Simulation summary

compound	symmetry	system	method	remark	result
monoclinic In₄PAsBiSb	Pm, monoclinic	-	r2SCAN0	doubtful	calculated Eg (direct) 0.466 eV
tetragonal MnK₂Cl₄Br₂	I4/mmm, tetragonal	[001] axis strained by +2.4%, remaining dimensions unchanged	LDA	-	maximum site-projected spin moment 2.785 μ_B; magnetocrystalline anisotropy K per atom (K > 0 for an easy axis) -0.040 meV per atom; MCA energy density (+ easy axis, − easy plane) -0.239 MJ/m³; M_orb for the most magnetic atomic species 0.001 μ_B
tetragonal NbSi₃C₂Ge₂	P4̄m2, tetragonal	-	SevenNet-l3i5 (machine-learned potential)	-	volume 15 Å³ per atom
Lu3ZrRu4	C2/m	-	PBEsol	-	average DOS within approximately ±0.4 eV of the Fermi level 0.781 states/eV per atom; VRH shear modulus G 68.62 GPa; Young's modulus (Voigt–Reuss–Hill average) 179.3 GPa; Voigt-Reuss-Hill Poisson ratio ν_VRH 0.307; aggregate compressional wave velocity VP 4.505 km s⁻¹; polycrystalline transverse sound velocity 2.378 km s⁻¹